First-principles data

HSE06 predicts that the complex formed by a vacant N site and a vacant B site in cubic BN (charge +2, spin 1, about C3v symmetry, nucleus: B with 4 N at 1.52 to 1.58 Å, 1.52 Å from the atom with the most spin, mean of 6 alike) (remark: in a test radical the isotropic part was over 25% off the all-electron value) has a principal ¹¹B hyperfine value (smallest in size) of -4.45 MHz, a principal ¹¹B hyperfine value (middle in size) of -8.54 MHz, a principal ¹¹B hyperfine value (largest in size) of -9.32 MHz and a core-polarization part of the isotropic ¹¹B hyperfine coupling of 0.56 MHz.